We ran r2SCAN+rVV10 with HSE06 band edges on 6H SiC(0001)B/trigonal ZrS2(0001) and found that its valence band offset Ev(film) − Ev(substrate) is 0.253 eV and its conduction band offset Ec(film) − Ec(substrate) is 1.50 eV.
We ran r2SCAN+rVV10 on a cubic YbHg(110)/B2 HoHg(110) junction and found that its ideal work of separation is 2.24 J/m^2, its shortest nearest-neighbor distance across the interface is 3.13 Å and its V_CPD is -0.430 eV.